Calculated properties

Formula  Space group  System  Theory  Remark  E_a for diffusion, equilibrium c_v, Nb-rich [eV]  E_a for diffusion, equilibrium c_v, Si-rich [eV]
NbSi2  P6222  Rh migration by the vacancy mechanism, on Si's site, paired with a vacancy of Si, rich limits set by the pure elements or spontaneous vacancies, ignoring other compounds  r2SCAN meta-GGA  this method missed its lab check; diffusion in real samples may be far faster  2.11  2.92